Simulation summary

According to r2SCAN+rVV10, the BaSm₂S₄(100) surface (Pnma) (top layer Ba, then S, from the bulk band edges) (remark: 4f levels left out) has an ionization potential (IP) of 4.55 eV.
According to HSE06, a substitutional praseodymium impurity at the barium site in cubic double perovskite Ba₂MgWO₆ (remark: further charges may be stable; 4f levels left out) has a (+1/0) charge transition level above the VBM of 3.81 eV and a donor ionization energy (+1/0) of 0.51 eV.
According to r²SCAN, the double perovskite LiBa₂OsO₆(100) surface (top layer a half-occupied layer of Ba, then O) has a local moment on the osmium atoms nearest the surface of 0.37 μ_B.
According to r2SCAN with HSE06 band edges, a hydrogen interstitial in anti-bixbyite Mg₃P₂ (Δμ at the growth limit of lowest defect ΔH_f) has a formation energy at the VBM for charge state +1 of 0.08 eV and a formation energy at the VBM for charge state -1 of 2.96 eV.
At the r²SCAN level, a random solid solution of BaZrₓSn₁₋ₓO₃ (x = 0.905) (Pm3̄m) shows a mean Zr–O NN distance of 2.10 angstrom and a mean Sn–O NN distance of 2.08 angstrom.
According to r2SCAN+U+rVV10, NaV₃Br₈ (R3̄m) has a nearest-neighbour bond length d(V–Br) of 2.60 angstrom and a nearest-neighbour bond length d(Na–Br) of 2.79 angstrom.
According to r2SCAN with HSE06 band edges, a substitutional fluorine impurity at the selenium site in Mg₂ZnSeS₂ (Cmc2₁) has an unpaired-spin count for q = +1 of 0.00, an unpaired-spin count for q = 0 of 1 and an unpaired-spin count for q = -1 of 0.00.
According to HSE06, a (210)-oriented surface of MnFeO(BO₃) (Pnma) (top layer 3 O, then O, from the bulk band edges) has an EA of 4.07 eV.
At the r2SCAN+rVV10 with HSE06 band edges level, a cadmium-site vacancy in AgCd₂InS₄ (I4̄2m) (remark: further charges may be stable) shows a luminescence band width at 300 K for capture of an electron by the defect with charge -1 of 0.29 eV.
According to r²SCAN, a random solid solution of BPₓAs₁₋ₓO₄ (x = 0.476) (I4̄) has a formation energy per atom of -2.13 eV per atom.
According to r²SCAN, the carbon-carbon pair (C_Al–C_O) in α-Al₂O₃ (remark: the host may rearrange around C_Al–C_O(+7); C_Al–C_O(+7) may not be converged; a level of C_Al–C_O may be missing) has a metastable (+7/+6) charge transition level above the VBM of 2.20 eV.
According to r²SCAN, the (111) surface of Heusler MgNi2In (Fm-3m) (ending in Mg over Ni and, on the other side, ending in Ni over In) has a surface energy γ̄ (mean of top and bottom surfaces) of 1.51 J/m2 and a mean tensile surface stress averaged over in-plane directions of 1.4 N/m.
According to r²SCAN, a dilute P solute in LaAlGe (I41md) (remark: it replaces Ge; with a chemical potential of -1.18 eV for the replaced atom) has a solution energy relative to the elemental solute of -1.47 eV.
According to r2SCAN+rVV10 with HSE06 band edges, F vacancy in C32H28F6N8O4Zn (P-1) (site 2i at 0.5 1.0 0.66) has a (+1/0) charge transition level above the VBM of 0.93 eV, a donor ionization energy (+1/0) of 4.34 eV, an acceptor ionization energy (0/-1) of 3.76 eV and a (0/-1) charge transition level below the CBM of 1.51 eV.
At the r2SCAN with HSE06 band edges level, a substitutional fluorine impurity at the selenium site in LaCuOSe (P4/nmm) (Δμ at the growth limit of lowest defect ΔH_f) shows a ΔH_f (E_F = E_VBM + E_g/2) of 2.15 eV.
At the DD-RSH-CAM level, a hydrogen interstitial in chalcopyrite BeGeP₂ shows a (+1/-1) charge transition level above the VBM of 1.38 eV and a (+1/-1) charge transition level below the CBM of 0.31 eV.